Relaxed structures from a DFT study of an ordered monolayer of the sulfonic acid C18H38O3S (R-SO3H → RSO3* + H*, R = octadecyl, H* on a surface anion) on bare monoclinic ZrO2(001)

They can include metastable forms, forms that only their symmetry keeps from distorting, and reference structures, such as a clean host or a free molecule. Many lattices were held, and may come from another functional. Learned potentials proposed many of the starting structures, and made any amorphous part.

A slab (36 C, 76 H, 54 O, 2 S and 24 Zr atoms), relaxed in rev-vdW-DF2 with the first 18 atoms held:
192
Lattice="-10.2553 5.2321 0 -5.1277 -5.2321 0 0 0 54" pbc="T T F"
O -11.315 -1.499 1
O -6.187 -1.498 1
O -11.315 3.734 1
O -14.069 1.067 1.239
O -8.942 1.067 1.239
O -3.814 1.067 1.239
Zr -12.556 -0.231 1.896
Zr -7.429 -0.231 1.896
Zr -2.301 -0.231 1.896
Zr -5.007 -2.806 2.085
Zr -10.134 2.426 2.085
Zr -5.007 2.426 2.085
O -8.705 -1.506 2.686
O -3.577 -1.506 2.686
O -8.705 3.726 2.686
O -6.558 -3.93 2.989
O -11.686 1.302 2.989
O -6.558 1.302 2.989
O -11.414 -1.242 3.609
O -6.291 -1.247 3.583
O -11.413 3.973 3.605
O -4.177 -3.678 3.976
O -9.32 1.554 4
O -4.19 1.573 3.955
Zr -7.747 -2.41 4.49
Zr -2.615 -2.413 4.514
Zr -7.732 2.799 4.509
Zr -5.416 -5.03 4.82
Zr -5.444 0.23 4.817
Zr -10.572 0.21 4.86
O -3.884 -1.053 5.331
O -9.035 -1.088 5.402
O -9.028 4.102 5.393
O -6.967 -3.938 5.716
O -12.137 1.279 5.787
O -7.008 1.286 5.775
O -11.731 -1.369 6.21
O -6.614 -1.352 6.155
O -1.504 -1.388 6.235
O -4.571 1.098 6.609
O -4.59 -4.226 6.663
O -9.75 1.037 6.773
Zr -3.002 -0.18 7.127
Zr -13.282 -0.298 7.161
Zr -8.135 -0.269 7.177
Zr -5.805 -2.792 7.458
Zr -11.054 2.369 7.581
Zr -5.805 2.421 7.573
O -4.281 -1.478 7.996
O -9.387 -1.541 8.198
O -9.618 3.802 8.172
O -7.367 -3.874 8.328
O -12.609 1.262 8.42
O -7.414 1.281 8.442
O -12.139 -1.349 8.828
O -6.914 -1.313 8.762
O -1.893 -1.26 8.932
O -4.945 -3.563 9.334
O -4.91 1.472 9.274
O -10.282 1.568 9.597
Zr -8.349 -2.666 9.792
Zr -8.491 2.616 9.835
Zr -3.578 -2.148 9.932
Zr -0.486 -0.117 9.956
Zr -6.273 0.162 10.152
Zr -11.932 0.363 10.223
O -13.972 -0.708 10.56
O -7.139 -4.053 10.871
O -4.713 -0.879 10.892
O -7.712 -1.139 11.114
O -7.377 1.598 11.077
O -12.897 1.772 11.113
O -9.719 -2.802 11.673
O -11.31 4.012 11.676
H -6.995 -3.998 11.847
O -11.071 -0.778 11.798
H -8.069 -0.97 12.02
S -10.267 -1.779 12.603
S -10.825 4.389 13.092
O -5.678 -4.609 13.183
H -5.664 0.612 13.24
H -7.234 2.568 13.171
O -9.242 -1.098 13.383
H -12.229 1.788 13.358
O -9.598 3.686 13.4
H -2.818 -1.092 13.72
C -6.275 2.632 13.706
C -5.777 1.25 14.134
C -1.869 -1.446 14.159
H -6.621 -1.415 14.338
C -12.081 2.274 14.336
H -11.501 -1.902 14.554
H -13.138 -0.221 14.56
H -4.777 1.321 14.6
H -7.802 0.745 14.71
H -11.081 1.984 14.702
H -3.902 -3.201 14.913
H -1.702 -0.914 15.112
C -6.777 0.604 15.101
C -6.541 -0.893 15.311
C -13.153 1.791 15.312
H -7.648 -3.467 15.407
C -13.05 0.285 15.536
H -5.51 -1.072 15.673
H -8.965 2.97 15.653
H -12.046 0.046 15.939
H -8.567 -1.205 15.978
H -15.117 0 16.082
H -6.743 1.131 16.075
C -7.547 -1.497 16.293
H -13.051 2.324 16.277
C -7.483 -3.02 16.408
C -14.117 -0.269 16.476
H -3.578 -0.32 16.553
C -8.898 3.448 16.647
H -6.466 -3.334 16.712
H -10.001 0.892 16.687
H -4.395 1.989 17.101
H -7.901 3.186 17.052
H -10.975 3.159 17.182
H -7.396 -1.047 17.295
C -3.38 1.66 17.402
C -3.367 0.138 17.54
H -14.037 0.223 17.464
C -9.974 2.872 17.562
H -4.624 -2.351 17.692
C -9.903 1.352 17.691
H -11.007 -1.211 17.778
H -2.35 -0.2 17.821
H -8.899 1.06 18.055
H -5.39 -0.035 18.29
H -11.97 1.073 18.262
H -8.331 -3.115 18.397
C -4.376 -0.388 18.563
C -10.965 0.781 18.626
H -9.893 3.33 18.566
C -4.387 -1.913 18.681
H -5.646 -4.394 18.815
C -10.901 -0.737 18.774
H -3.369 -2.27 18.934
H -6.905 1.946 18.894
H -9.898 -1.03 19.139
H -12.97 -0.991 19.353
H -6.398 -2.085 19.465
H -4.158 0.058 19.553
H -10.86 1.249 19.624
C -5.38 -2.446 19.714
C -11.967 -1.287 19.72
C -5.393 -3.972 19.807
H -1.542 -1.225 19.938
C -6.787 2.428 19.885
H -4.371 -4.334 20.037
H -7.935 -0.11 20.011
H -5.783 2.131 20.243
H -8.853 2.186 20.481
H -2.26 1.081 20.623
H -5.144 -2.018 20.708
H -11.854 -0.807 20.711
C -6.368 -4.518 20.85
C -7.849 1.886 20.84
C -1.259 -0.813 20.926
C -7.801 0.368 21.002
H -8.89 -2.171 21.144
H -12.768 1.938 21.083
H -10.49 4.047 21.128
H -6.794 0.066 21.348
H -9.86 0.12 21.619
H -6.113 -4.104 21.845
H -3.234 -0.979 21.786
H -7.729 2.363 21.833
C -2.212 -1.353 21.991
C -8.852 -0.173 21.971
C -8.797 -1.691 22.139
C -12.499 2.354 22.074
H -13.777 -0.143 22.23
H -4.78 0.97 22.233
H -11.481 1.976 22.296
H -7.799 -1.983 22.52
H -10.871 -1.953 22.675
H -4.236 -3.027 22.893
H -1.93 -0.937 22.978
H -8.722 0.312 22.958
C -9.879 -2.246 23.065
C -13.478 1.825 23.124
C -13.506 0.299 23.203
C -4.687 1.467 23.214
H -12.516 -0.1 23.483
H -3.725 1.15 23.651
H -14.235 -0.058 23.948
H -5.493 1.084 23.86
H -2.958 -2.986 24.111
H -9.79 -1.768 24.058

A slab (36 C, 76 H, 54 O, 2 S and 24 Zr atoms), relaxed in rev-vdW-DF2 with the first 18 atoms held:
192
Lattice="-10.2553 5.2321 0 -5.1277 -5.2321 0 0 0 54" pbc="T T F"
O -11.315 -1.499 1
O -6.187 -1.498 1
O -11.315 3.734 1
O -14.069 1.067 1.239
O -8.942 1.067 1.239
O -3.814 1.067 1.239
Zr -12.556 -0.231 1.896
Zr -7.429 -0.231 1.896
Zr -2.301 -0.231 1.896
Zr -5.007 -2.806 2.085
Zr -10.134 2.426 2.085
Zr -5.007 2.426 2.085
O -8.705 -1.506 2.686
O -3.577 -1.506 2.686
O -8.705 3.726 2.686
O -6.558 -3.93 2.989
O -11.686 1.302 2.989
O -6.558 1.302 2.989
O -11.417 -1.26 3.611
O -6.287 -1.242 3.607
O -11.409 3.99 3.596
O -4.208 -3.641 4.006
O -9.313 1.568 3.97
O -4.198 1.579 3.993
Zr -7.74 -2.414 4.507
Zr -2.62 -2.398 4.496
Zr -7.748 2.821 4.518
Zr -5.444 -5.014 4.844
Zr -10.557 0.212 4.819
Zr -5.443 0.224 4.839
O -3.872 -1.036 5.337
O -8.988 4.197 5.34
O -9.012 -1.085 5.364
O -7.002 -3.92 5.776
O -12.118 1.308 5.75
O -6.992 1.309 5.778
O -6.605 -1.353 6.231
O -1.482 -1.344 6.19
O -11.733 -1.348 6.267
O -9.713 1.028 6.622
O -4.621 1.004 6.732
O -4.652 -4.259 6.752
Zr -3.021 -0.262 7.176
Zr -13.278 -0.249 7.194
Zr -8.145 -0.242 7.167
Zr -10.985 2.383 7.443
Zr -5.869 -2.828 7.548
Zr -5.83 2.409 7.567
O -4.201 -1.704 7.988
O -9.383 3.589 7.976
O -9.42 -1.541 8.091
O -7.374 -3.988 8.448
O -12.519 1.321 8.4
O -7.383 1.281 8.454
O -7.024 -1.26 8.885
O -1.838 -1.317 8.877
O -12.172 -1.292 9.01
O -10.052 1.453 9.204
O -4.998 1.612 9.429
O -5.091 -3.557 9.527
Zr -3.341 -2.575 9.864
Zr -8.607 2.721 9.861
Zr -8.569 -2.388 9.983
Zr -1.228 0.211 10.141
Zr -11.223 0.172 10.174
Zr -6.311 0.273 10.153
O -4.419 -0.83 10.571
O -9.582 4.425 10.671
O -9.87 -1.128 10.862
H -14.031 -0.065 10.891
O -12.91 1.017 10.929
O -2.651 1.221 11.037
O -7.46 1.624 11.047
H -3.845 -0.176 11.058
O -1.916 -1.627 11.532
O -7.117 -1.38 11.462
O -10.423 1.863 11.768
S -11.267 2.837 12.536
O -5.356 -2.684 12.614
S -6.293 -1.58 12.768
H -11.889 -0.109 12.996
O -5.746 -0.26 13.067
H -13.369 1.91 13.156
H -2.637 1.194 13.255
O -10.514 3.763 13.343
C -12.374 1.905 13.62
H -8.466 -1.608 13.668
C -11.906 0.483 13.928
C -7.511 -2.04 14.016
H -7.765 3.087 13.995
C -7.567 -3.551 14.221
H -10.876 0.483 14.324
H -3.625 -0.732 14.377
H -6.574 -3.902 14.548
H -12.396 2.53 14.527
H -13.911 0.03 14.607
H -7.195 -1.499 14.923
C -12.871 -0.187 14.914
H -4.504 1.544 14.879
H -8.738 0.979 15.048
C -7.576 3.526 14.994
C -3.499 1.236 15.226
H -6.531 3.267 15.255
H -4.669 -2.784 15.406
C -3.464 -0.284 15.374
H -2.45 -0.591 15.7
H -9.564 3.239 15.772
H -12.741 0.261 15.919
H -5.504 -0.493 16.045
C -8.536 2.906 16.011
C -8.51 1.378 16.057
H -8.463 -3.514 16.208
H -9.766 -1.139 16.181
C -4.497 -0.842 16.348
H -7.486 1.026 16.295
C -4.478 -2.369 16.414
H -5.623 -4.907 16.479
H -3.458 -2.706 16.691
H -10.518 1.172 16.838
H -8.31 3.304 17.021
H -6.502 -2.629 17.138
C -9.497 0.812 17.081
C -9.512 -0.713 17.172
H -5.677 2.044 17.324
C -5.477 -2.954 17.408
H -8.492 -1.078 17.407
H -4.323 -0.426 17.358
C -5.435 -4.48 17.484
H -11.751 3.458 17.559
H -14.668 0.427 17.759
H -11.509 -0.866 17.992
H -9.265 1.233 18.079
C -10.493 -1.245 18.22
H -2.328 0.513 18.216
C -5.403 2.462 18.311
H -5.285 -2.532 18.413
H -6.69 -0.002 18.455
C -1.307 0.175 18.483
H -4.384 2.082 18.526
C -11.541 3.882 18.56
H -12.765 1.373 18.662
H -10.52 3.539 18.821
H -10.23 -0.823 19.21
H -7.389 2.313 19.16
H -3.302 -1.558 19.316
C -6.406 0.405 19.445
C -6.37 1.932 19.37
H -6.232 -4.637 19.487
H -7.706 -2.066 19.585
C -2.282 -1.909 19.573
H -5.385 0.024 19.644
C -12.536 1.798 19.659
H -13.799 -0.696 19.785
H -11.517 1.444 19.908
H -8.382 0.246 20.312
H -4.291 -3.618 20.438
H -6.093 2.343 20.361
C -7.362 -0.138 20.507
C -7.399 -1.665 20.57
H -2.063 -1.486 20.572
H -6.376 -2.051 20.749
H -3.531 1.098 20.726
C -13.528 1.253 20.685
C -13.541 -0.272 20.775
H -9.642 2.477 20.931
H -12.522 -0.637 21.003
H -9.359 -1.818 21.473
H -7.075 0.262 21.499
H -10.407 4.797 21.596
C -8.336 -2.204 21.651
C -3.251 1.502 21.718
H -13.292 1.674 21.682
H -4.543 -0.983 21.844
C -9.388 4.43 21.826
H -2.234 1.114 21.927
C -9.41 2.906 21.926
H -10.677 0.408 22.046
H -8.396 2.539 22.183
H -8.028 -1.802 22.636
H -5.234 1.362 22.56
H -11.424 2.753 22.688
C -4.267 -0.56 22.824
H -14.254 -0.373 22.813
C -4.223 0.967 22.771
C -10.416 2.377 22.948
C -10.441 0.851 23.028
H -3.282 -0.975 23.096
H -9.461 0.453 23.339
H -4.999 -0.923 23.564
H -11.195 0.49 23.746
H -3.942 1.367 23.763
H -10.181 2.799 23.942
